formula, space group, system, functional, remark, result
amorphous Al2O3 with 7.2 OH per nm², -, "reaction Mo(CO)6 → Mo(CO)5* + CO at a full inhibitor layer of methanethiol (bound by MeSH + OH* → CH3S* + H2O; 4.5 per nm²), less one molecule per cell,, 1.11 nm² cell, gas at 10 Pa", transition-state theory on optB88-vdW//r²SCAN+rVV10, "not checked against measurements; from a constrained structure, not a true saddle; one patch of a glass that a learned potential made; the slab has a lower form; with estimated vibrations", log10 of the rate constant from the adsorbed state in s⁻¹ at 250 °C -10.7
the transition state of the gas-phase ligand exchange MoF6 + Al(C2H5)3 → Mo(C2H5)F5 + Al(C2H5)2F, -, singlet path, ωB97X-D3(BJ), -, breaking molybdenum–fluorine bond distance 1.93 angstrom; Mayer bond order for the Mo-F bond being cleaved 0.61; breaking aluminum–carbon bond distance 1.99 angstrom; Mayer bond order for the Al-C bond being cleaved 0.93; d(Mo–C) of the forming bond 3.43 angstrom; Mayer bond index for the forming Mo-C bond 0.14
cyclic C(CH(CH2)2)CHCC(CH3)(O)CHCH adsorbed on Ru(10-15), -, -, rev-vdW-DF2, this method missed its lab check, "ΔEf (vs. CH4(g), H2O(g), H2(g)) 7.73 eV"
Mg2Ru5B4, Pbam, "r2SCAN structure, axes c < a < b", HSE06 hybrid DFT, -, ballistic conductance per unit area across the (111) plane 0.370 ×10¹⁵ S/m²
gas-phase dissociative electron attachment e⁻ + GeHEt → GeEt + H⁻, -, -, ωB97M-V//ωB97X-D3(BJ), not checked against measurements, thermodynamic threshold energy at 0 K 2.14 eV
isolated system of one neutral chlorine atom and one neutral rhenium atom, -, "lowest electronic state obtained, classical binary collision, repulsive part of the potential only, energy in the centre-of-mass frame", scalar-relativistic Hartree-Fock, not checked against measurements, diffusion cross-section Q⁽¹⁾ at E = 100 eV 4.24 Å²; diffusion cross-section Q⁽¹⁾ at E = 300 eV 2.61 Å²; diffusion cross-section Q⁽¹⁾ at E = 1000 eV 1.39 Å²; diffusion cross-section Q⁽¹⁾ at E = 3000 eV 0.712 Å²
gaseous tris(trimethylsilyl)antimony (Sb(SiMe3)3), -, "Sb atom (bonded to 3 Si), isolated-molecule calculation", r²SCAN on r²SCAN+rVV10 geometries, -, "atoms-in-molecules (AIM) charge on Sb in the ground state -0.43 e; net Bader charge of the core-ionized antimony atom, core-hole charge included -0.74 e"
pristine TiN(100), -, "reaction nPrCOOH → C4H7O2* + H* (by O-H scission, with the H going to the surface's N; nPrCOOH = butanoic acid), 1.16 nm² surface unit cell, gas-phase pressure of 10 Pa", transition-state theory on r²SCAN+rVV10, this method missed its lab check on sticking probabilities; the saddle may be that of another motion, "log10 of the rate constant of the reverse reaction in s⁻¹ at 250 °C 8.0; log10 of the gross forward rate per site in s⁻¹ at 250 °C, not corrected for the reverse reaction 4.4"
C, Fd-3m, "recoiling C atom, bonded to 4 C, 184-atom cell at 0 K, kicked about 3° off [-1-1-1], 69° from pointing at a bonded neighbour, on a line that passes 0.2 Å from the C atom 4.6 Å ahead, one trajectory after a recoil of 32.6 eV", HSE06 on r²SCAN geometries, not checked against measurements, maximum potential energy along the trajectory relative to the perfect crystal 28.56 eV
oxygen interstitial in low-density a-InGaZnO4 with a density of 5.24 g cm⁻³, -, "at a site where it rests at charge 0 as a peroxide ion, with O bonded to Ga at 1.99 Å, In at 2.21 Å, and O bonded to Zn at 2.07 Å, In at 2.25 Å, Zn at 2.29 Å, Fermi level at the conduction band minimum, against ½O2", HSE06 hybrid DFT, "a learned potential made the glass; not checked against measurements, and a related check on crystals missed; one site in one model", E_f (q = 0) 0.81 eV
gas-phase dissociation GaEtCl → GaEt + Cl, -, -, PBE0-D3(BJ)//ωB97X-D3(BJ), not checked against measurements, bond dissociation energy (BDE) at 0 K 3.12 eV
a free-standing (100) film of 12 cation layers cut from polar orthorhombic (Pca21) ZrO2, -, "polar axis c, bare", PBEsol in Quantum ESPRESSO on r²SCAN+rVV10 geometries, not checked against measurements, surface energy γ (mean of both faces) 1.48 J/m²
free-standing (011) slab of polar orthorhombic (Pca21) HfO2 with 7 cation layers, -, "polar axis along c, clean surfaces", HSE06 on r²SCAN+rVV10 geometries, this method missed its lab check; it may have no barrier to the lower form; only metastable; the k-mesh can miss a band edge, bulk-based ionization potential (IP) of the positive polar face 6.03 eV; IE from the bulk valence band edge (P⁻ face) 8.23 eV
decomposition of adsorbed MoO(OH) to adsorbed MoO and adsorbed OH on the Mo(110) surface, -, -, harmonic transition-state theory on rev-vdW-DF2, this method missed its lab check on barriers, log10 kf(200 °C) in s⁻¹ 7.7; log10 kf(300 °C) in s⁻¹ 8.6; log10 kf(400 °C) in s⁻¹ 9.3; log10 of the backward rate constant in site⁻¹ s⁻¹ at 300 °C and unit coverages 10.1
Al replacing Ir at the coincidence heterointerface of IrAl(110) and the Ta-terminated (0001) face of WC-prototype TaN, -, "1.14 nm² per antisite atom, 9:16 surface unit cells, rotation angle 5.9°, misfit strains of -0.4% and -4.2% taken up by TaN", RPBE, "the same calculation in r2SCAN missed its lab check; an idealized interface, with no sites tried inside the TaN; the conductor would break within itself first", "Rice–Wang ΔW_sep per antisite atom, antisite on the IrAl fracture surface (negative = embrittling) -0.97 eV"
gaseous BaCl, -, name: barium monochloride, ωB97X-D3(BJ), -, zero-point energy 0.019 eV; harmonic frequency ωe 308 1/cm
bare Al(111), -, "surface Al atom (bonded to 9 Al, and to O of the adsorbate; 0.2 Å above the adsorbate-free surface's top heavy atom; one of 3 alike) beside intact adsorbed O3, coverage 0.91 per nm²", r²SCAN on r²SCAN+rVV10 geometries, "at best metastable, as a reacted form is lower", "atoms-in-molecules (AIM) charge on Al in the ground state 0.70 e; net Bader charge of the core-ionized aluminum atom, core-hole charge included -0.55 e; range of initial-state Al 2p3/2 core-level shifts among like atoms (max − min) 0.36 eV"
gas-phase ligand-exchange reaction WO2Cl2 + AlH3 → WH(O)2Cl + AlH2Cl, -, -, ωB97M-V//ωB97X-D3(BJ), -, "κ_Eckart (highest TS, 100 °C) 1; κ_Eckart (highest TS, 200 °C) 1; κ_Eckart (highest TS, 300 °C) 1; κ_Eckart (highest TS, 400 °C) 1"
"CH3NC(CH2)NCH3 on Si-precovered (16.1 nm⁻²), Si-terminated CoSi2(111)", -, cell cross-section 1.12 nm^2, rev-vdW-DF2, this method missed its lab check on clean surfaces, "ΔEf (vs. CH4(g), NH3(g), H2(g)) 3.97 eV; coverage-induced change in adsorption energy from the clean surface (positive if weaker) 0.36 eV"
Ir, Fm-3m, "F trapped at a vacancy, F next to 9 Ir", r2SCAN meta-GGA, -, smallest ħω of the three localized F modes in a rigid host lattice 23 meV; second-lowest of the three local vibrational mode energies of F (host atoms fixed) 23 meV; highest F vibrational frequency ħω in the rigid-lattice approximation 31 meV
parallel bilayer of PtSe2 on HfS2 with its upper layer shifted 5/6 of the cell's long diagonal from AbC CaB stacking, -, "sites lettered from the bottom, anions in capitals, strained to a common lattice, AbC AbC is at 1/3", r²SCAN+rVV10, not checked against measurements, ΔE relative to AbC AbC stacking 51.15 meV per unit cell; vdW gap d_vdW (atomic plane to atomic plane) 3.462 angstrom; electrostatic potential offset between vacuum plateaus (top minus bottom) 50.3 mV
wurtzite Al0.75Sc0.25N with Zr on 6.25% of the cation sites and compensating vacancies on 2.08% of the cation sites, -, "(0001) film at 0% biaxial strain, one quasi-random Al32Sc12Zr3N48 cell, single domain", r²SCAN+rVV10, this method missed its lab check, "piezoelectric charge constant d33,f of a clamped film, perpendicular to the film plane 12.25 pm/V"
wurtzite-type AlN with zinc substituted on 33.3% and vanadium on 16.7% of the cation sites, -, "fully relaxed, single Al24Zn16V8N48 SQS", DFT (PBEsol), not checked against measurements, lattice parameter a 3.168 angstrom; unit-cell dimension along the c axis 5.060 angstrom
gaseous RuH2F2⁺, -, "quartet, rearranged, cation of: difluorodihydridoruthenium", ωB97X-D3(BJ), -, smallest Ru–H separation 1.547 angstrom; smallest Ru–F separation 1.781 angstrom